Calculated properties

| crystal | space group | case | method | remark | result |
|---|---|---|---|---|---|
| α-quartz SiO2(10-10) with 7.6 vicinal silanols per nm² | - | band of the O-H stretch of hydrogen-bonded OH bonded to Hf and Si (the lower in wavenumber of 2 such; one mode per cell) at the reacting site after the step O-H* + HfCl4 → O-HfCl3* + HCl, 1.3 nm² cell | r2SCAN+rVV10 | such values missed their lab check in r2SCAN+rVV10; the product may have lower forms | harmonic frequency ω 3365 cm-1; harmonic frequency of the deuterated isotopologue (D replacing H) 2453 cm-1 |
| (1̄11) facet of monoclinic HfO₂ hydroxylated to 2.3 terminal and 2.3 bridging OH sites per nm² | - | band of the torsion of OH bonded to Hf (mixed with the Hf-O stretch of OH bonded to Hf; 3 modes per cell), in-plane cell area of 1.3 nm² | rev-vdW-DF2 | such values missed their lab check in r2SCAN+rVV10 | harmonic vibrational frequency (intensity-weighted average) 530 cm-1 |
| NH₂/NH-terminated β-Si₃N₄(0001) (6.0 NH₂ nm⁻², 6.0 NH nm⁻²) | - | band of the Si-N stretch of NH2 bonded to Si (3 modes per cell) at the reacting site before the step N-H* + RuCp2 → N-Ru(C5H5)* + CpH, in-plane cell area of 1.5 nm² | rev-vdW-DF2 | such values missed their lab check in r2SCAN+rVV10 | harmonic vibrational frequency (intensity-weighted average) 810 cm-1 |
| bixbyite yttria | - | N-vacancy pair (N_O–V_Y), charge -3, C1 symmetry, local vibrational mode: the only one found about its light atoms | PBEsol at r2SCAN's lattice | its lab check passed, but had no case like this; may lie within the host's longitudinal optical band | harmonic frequency ω 607 cm-1 |
| GaN (gallium nitride) | - | S-vacancy pair (S_N–V_N), charge 0, Cs symmetry, local vibrational mode: the highest of 3, mainly a stretch of Ga-S, in a phonon gap | RPBE at r2SCAN's lattice | its lab check passed, but had no case like this; the structure may be metastable in r2SCAN | harmonic frequency ω 379 cm-1 |
| bare aluminum (111) substrate | - | band of the symmetric N-C stretch of CH3 bonded to N (one mode per cell) at the reacting site after the step SiMe3* → SiMe2* + Me* (earlier: SiMe3(NMe2) dissociates at its bond to NMe2), in-plane cell area of 1.1 nm² | DFT-PBEsol | such values missed their lab check in r2SCAN+rVV10; the product may have lower forms | harmonic frequency ω 902 cm-1 |
| bare ruthenium (0001) substrate | - | band of the bend of CH bonded to two C and Ru (the 6th highest in wavenumber of 6 such; 3 modes per cell) at the reacting site before the step C5H5* → C5H4* + H* (earlier: Cp is adsorbed alone), in-plane cell area of 1.0 nm² | DFT-PBEsol | such values missed their lab check in r2SCAN+rVV10 | harmonic vibrational frequency (intensity-weighted average) 728 cm-1 |
| bare molybdenum (110) substrate | - | band of the C-H stretch of CH3 bonded to three Mo (one mode per cell) at the reacting site after the step GaMe3 → GaMe2* + Me*, in-plane cell area of 1.1 nm² | r2SCAN+rVV10 | such values missed their lab check in r2SCAN+rVV10; the product may have lower forms | harmonic frequency ω 2913 cm-1; Morse-corrected vibrational frequency 2771 cm-1; harmonic frequency of the deuterated isotopologue (D replacing H) 2140 cm-1 |
| α-quartz germania | #152 | B replacing Ge, charge -1, C2 symmetry, local vibrational mode: the 3rd highest of 4, in a phonon gap | DFT-r2SCAN | its lab check passed, but had no case like this | harmonic frequency ω 777 cm-1; harmonic wavenumber ν̃ after ¹¹B → ¹⁰B isotope substitution of the defect boron atom 789 cm-1 |
| AlN(101̄0) passivated with one NH₂ group on every outermost Al and one H atom on every outermost N | - | band of the bend of NH bonded to Al and Hf (mixed with the bend of NH bonded to three Al; the higher in wavenumber of 2 such; one mode per cell) at the reacting site before the step N-H* + N-Hf(NH2)3* → (N)2Hf(NH2)2* + NH3 (earlier: HfCl4 binds at N-H and loses Cl as HCl, then NH3 replaces the grafted group's Cl with NH2, releasing HCl (three times)), in-plane cell area of 0.9 nm² | DFT-PBEsol | another conformer than in r2SCAN+rVV10 | harmonic frequency ω 914 cm-1 |
| Si(111)–OH at 100% coverage of the Si atop sites | - | band of the Si-O stretch of OH bonded to Si (5 modes per cell) at the reacting site before the step O-H* + SiMe3(NMe2) → O-SiMe3* + HNMe2, in-plane cell area of 1.2 nm² | DFT-PBEsol | an idealized termination | harmonic vibrational frequency (intensity-weighted average) 813 cm-1 |
| GaSb (gallium antimonide) | - | Be-Te pair (Be_Ga–Te_Sb), charge 0, C3v symmetry, local vibrational mode: the 2nd highest of 2 | PBEsol at r2SCAN's lattice | - | harmonic frequency calculated in the 64-atom host supercell with one k-point 367 cm-1 |
| (0001)-oriented α-Al₂O₃ with a hydroxylated surface (15.3 bridging OH sites/nm²) | - | loss peak (mostly the rock of CH3 bonded to N) in the infrared difference spectrum (after less before, reacting groups only, field normal to the surface, 20 cm-1 line width) of the step O-H* + O-SiMe2(NMe2)* → (O)2SiMe2* + HNMe2 (earlier: SiMe2(NMe2)2 binds at O-H and loses NMe2 as HNMe2), in-plane cell area of 1.4 nm² | r2SCAN+rVV10 | such values missed their lab check in r2SCAN+rVV10; the product may have lower forms | harmonic frequency ω 1293 cm-1 |
| bare p(2x2) Ge(100) slab with buckled Ge–Ge dimers | - | gain peak (mostly the umbrella of CH3 bonded to Si) in the infrared difference spectrum (after less before, reacting groups only, field normal to the surface, 20 cm-1 line width) of the step SiMe3(NMe2) → SiMe3* + NMe2*, in-plane cell area of 1.3 nm² | r2SCAN+rVV10 | the product may have lower forms | harmonic frequency ω 1248 cm-1 |
| 4H-silicon carbide | - | Si-Si pair (Si_C–Si_C), 4H polytype, charge 0, Cs symmetry, local vibrational mode: the highest of 5, in a phonon gap | RPBE at r2SCAN's lattice | its lab check passed, but had no case like this | harmonic frequency ω 677 cm-1 |
| InP (indium phosphide) | - | Si-vacancy pair (Si_In–V_P), charge +1, Cs symmetry, local vibrational mode: the highest of 5 | DFT-r2SCAN | - | harmonic frequency ω 425 cm-1; harmonic frequency calculated in the 64-atom host supercell with one k-point 429 cm-1; harmonic vibrational frequency with silicon-30 substituted for the defect's silicon-28 atom 417 cm-1 |